Computed values

| Crystal | Symmetry | System | Method | Remark | Result |
|---|---|---|---|---|---|
| CoCu₅Al(112̄0) surface | R3m | 3.8 Å film | r²SCAN+rVV10 | doubtful: it includes the strain energy of another functional's geometry | E_surf 2.0 J/m^2 |
| ScHf₂N₃(101̄0) surface | P3̄m1 | 8.2 Å film | r²SCAN+SOC | - | workfunction 4.2 eV |
| Th4N2Bi2SO | C222 | - | DFT (r2SCAN) | - | mean atomic volume 23 Å^3/atom |
| Al5S6 | C2/m | - | HSE03 | - | average DOS within approximately ±0.4 eV of the Fermi level 0.207 states/eV per atom |
| ordered Ba₀.₅Sr₀.₂₅Ca₀.₂₅O | P2/m | neutral barium monovacancy (V_{Ba}) (site 1 of 2), 32-atom cell, from the pure elements | hybrid DFT (HSE06) | doubtful: it includes the strain energy of another functional's geometry | formation energy E_f 6.5 eV |
| Hf₂Zn₂Ga | Cmmm | - | DFT (r2SCAN) | - | mean atomic volume 17 Å^3/atom |
| rock-salt GaN | Fm-3m | Pt substituting for Ga, 1 in 27 | PET-OMat-S (machine-learned potential) | - | substitution energy 2.5 eV |
| RbAgSe₃ | C2/c | substitutional antimony on the selenium site (Sb_{Se}) (4-fold site), 1 in 18 | hybrid DFT (HSE06) | - | theoretical max. energy gap near E_F 1.114 eV; theoretical energy separation between the highest filled and lowest empty states 1.114 eV; total magnetization of the cell 1 μ_B; largest on-site spin moment 0.464 μ_B |
| In₂Al₃GaAs₄Sb₂ | P1 | - | TASK | - | theoretical band gap 1.7 eV |
| BaH₂SiP₄O₁₄ | P1̄ | substitutional nitrogen on the oxygen site (N_{O}) (site 5 of 7), 3.57% N | DFT (PBEsol) | doubtful: the result may have an error that comes from the set-up or the analysis | largest on-site spin moment 0.286 μ_B |
| Y₂Ir₃NiAl₄ | P4̄m2 | neutral native nickel interstitial (Niᵢ), 30-atom cell | hybrid DFT (HSE06) | - | average DOS within approximately ±0.4 eV of the Fermi level 0.405 states/eV per atom |
| MoMnGaC(112̄0) surface | P3̄m1 | 7.4 Å film | DFT (r2SCAN) | - | workfunction 4.1 eV |